Computed values

According to DFT (r2SCAN), a Ta5GaSi3(100) slab (Pnma) has a surface energy of 2.17 J/m².
At the DFT (r2SCAN) level, a LiCaMgSiN3(11-2) slab (C2/m) shows a surface energy of 1.23 J/m².
At the DFT (r2SCAN) level, the (101) face of Ca2ZnAlO3(PO4) (P2_1) shows a surface energy of 0.87 J/m².
According to r2SCAN+rVV10, a Sr4Mg2Sb2S3(01-12) slab (P-3m1) has a surface energy of 0.67 J/m².
According to DFT (r2SCAN), a Pt2RhSi(131) slab (Cmcm) has a surface energy of 1.90 J/m².
At the DFT (r2SCAN) level, a MnFeCo2(001) slab (P4/mmm) shows a surface energy of 2.35 J/m².
At the DFT (r2SCAN) level, a TiW4C5(011) slab (Amm2) shows a surface energy of 3.27 J/m².
At the DFT (r2SCAN) level, a Sr2YTaO6(100) slab (P2_1/c) shows a surface energy of 1.26 J/m².
According to DFT (r2SCAN), a RePt2(015) slab (Immm) has a surface energy of 2.40 J/m².
According to DFT (PBEsol), a VW4Ge2Si(211) slab (I4/mcm) has a surface energy of 2.40 J/m².
According to DFT (r2SCAN), an Al3V3O8(11-23) slab (R3m) has a surface energy of 1.89 J/m².
At the r2SCAN+rVV10 level, a NaPaO3(11-26) slab (R3c) shows a surface energy of 1.40 J/m².
At the DFT (r2SCAN) level, the (110) surface of HfGe7O16 (P2) shows a surface energy of 0.83 J/m².
At the DFT (r2SCAN) level, the (012) surface of SrRuIn4 (Pmma) shows a surface energy of 0.84 J/m².
According to DFT (r2SCAN), the (12-30) surface of WSe (P63/m) has a surface energy of 0.05 J/m².
According to r2SCAN+rVV10, a RaB2O4(001) slab (Pbcn) has a surface energy of 0.36 J/m².
At the DFT (r2SCAN) level, a Ba4SiTe2(103) slab (I-42d) (remark: may be polar) shows a surface energy of 0.48 J/m².
According to DFT (r2SCAN), an Ag2ZrO3(110) slab (C2/m) has a surface energy of 0.70 J/m².
According to r2SCAN+rVV10, a Sr2Mg3Se5(001) slab (C2/m) has a surface energy of 0.65 J/m².
According to r2SCAN+rVV10, a Tl2C2O4(111) slab (Pbam) has a surface energy of 0.27 J/m².
At the DFT (r2SCAN) level, an Al2W3N6(0001) slab (P6_3/mcm) shows a surface energy of 2.44 J/m².
According to DFT (r2SCAN), a TiAg6Al2(001) slab (I4/mmm) has a surface energy of 0.94 J/m².
According to DFT (r2SCAN), the (10-11) surface of GeSi3 (R-3m) has a surface energy of 1.37 J/m².
According to DFT (r2SCAN), a KNa11Rh6F36(2-1-13) slab (R3) (remark: may be polar) has a surface energy of 0.29 J/m².
At the DFT (r2SCAN) level, a Mg3Pt5Be(11-20) slab (P-62m) shows a surface energy of 1.56 J/m².
At the DFT (r2SCAN) level, an ordered Ba0.5Sr0.5Mg2N2(01-11) slab (P-3m1) shows a surface energy of 0.78 J/m².
According to DFT (r2SCAN), a TaMo3N6(0001) slab (P6_3/mcm) has a surface energy of 1.38 J/m².
According to DFT (PBEsol), a W2Co3Ge(20-23) slab (P6_3/mmc) (non-spin-polarized) has a surface energy of 3.04 J/m².
According to DFT (r2SCAN), a Sr3Al2P4(201) slab (C2/c) has a surface energy of 0.72 J/m².
At the DFT (r2SCAN) level, a La31IrO48(01-12) slab (R-3) shows a surface energy of 0.91 J/m².
At the r2SCAN+U+rVV10 level, a CuPd(HCO3)(NO3)3(101) slab (P2_1) (remark: perhaps lowered by a distortion) shows a surface energy of 0.41 J/m².
According to DFT (r2SCAN), a L21 Ni2MnIn(110) slab has a surface energy of 1.43 J/m².